Calculated properties

We ran a photovoltaic cell's simulation (drift-diffusion, with HSE06's gap and AMSET on r²SCAN's bands) on LiZn₂AlTe₄ (I-42m) (light: 450, lifetime: 1, gap: HSE06, bands: semilocal) and found that its optical-to-electrical conversion efficiency under 450 nm laser irradiation is 59.5 %, its open-circuit voltage under 450 nm laser illumination is 1.92 V, its zero-bias spectral responsivity (SR) at a laser wavelength of 450 nm is 359 mA/W and its fill factor under 450 nm laser illumination is 86 %.
We ran a photovoltaic cell's simulation (drift-diffusion, with HSE06's gap and AMSET on r²SCAN's bands) on Cs₈Pb₇ZnO₁₂ (R3) (light: 450, lifetime: 1, gap: HSE06, bands: semilocal) and found that its optical-to-electrical conversion efficiency under 450 nm laser irradiation is 54.4 %, its open-circuit voltage under 450 nm laser illumination is 1.77 V, its zero-bias spectral responsivity (SR) at a laser wavelength of 450 nm is 349 mA/W and its fill factor under 450 nm laser illumination is 88 %.
We ran a photovoltaic cell's simulation (drift-diffusion, with HSE06's gap and AMSET on r²SCAN's bands) on MgZn3Se4 (I-42m) and found that its optical-to-electrical conversion efficiency under 450 nm laser irradiation is 64.2 %, its fill factor under 450 nm laser illumination is 86 %, its zero-bias spectral responsivity (SR) at a laser wavelength of 450 nm is 358 mA/W and its open-circuit voltage under 450 nm laser illumination is 2.09 V.
We ran a photovoltaic cell's simulation (drift-diffusion, with HSE06's gap and AMSET on r²SCAN's bands) on Ca₂MgCdAs₂I₂ (P3m1) (light: 450, lifetime: 1, gap: HSE06, bands: semilocal) and found that its optical-to-electrical conversion efficiency under 450 nm laser irradiation is 45.4 %, its open-circuit voltage under 450 nm laser illumination is 1.47 V, its zero-bias spectral responsivity (SR) at a laser wavelength of 450 nm is 357 mA/W and its fill factor under 450 nm laser illumination is 86 %.
When KCuS (P6₃/mmc) is calculated with a photovoltaic cell's simulation (drift-diffusion, with HSE06's gap and AMSET on r²SCAN's bands), the optical-to-electrical conversion efficiency under 450 nm laser irradiation is 38.4 %, the fill factor under 450 nm laser illumination is 84 %, the zero-bias spectral responsivity (SR) at a laser wavelength of 450 nm is 359 mA/W and the open-circuit voltage under 450 nm laser illumination is 1.27 V.
We ran a photovoltaic cell's simulation (drift-diffusion, with HSE06's gap and AMSET on r²SCAN's bands) on chalcopyrite copper aluminum diselenide (light: 450, lifetime: 1, gap: HSE06, bands: semilocal) and found that its optical-to-electrical conversion efficiency under 450 nm laser irradiation is 58.0 %, its open-circuit voltage under 450 nm laser illumination is 1.85 V, its zero-bias spectral responsivity (SR) at a laser wavelength of 450 nm is 360 mA/W and its fill factor under 450 nm laser illumination is 87 %.
We ran a photovoltaic cell's simulation (drift-diffusion, with HSE06's gap and AMSET on r²SCAN's bands) on TeS₇ (P2₁/c) (light: 450, lifetime: 1, gap: HSE06, bands: semilocal) and found that its optical-to-electrical conversion efficiency under 450 nm laser irradiation is 47.7 %, its open-circuit voltage under 450 nm laser illumination is 1.90 V, its zero-bias spectral responsivity (SR) at a laser wavelength of 450 nm is 335 mA/W and its fill factor under 450 nm laser illumination is 75 %.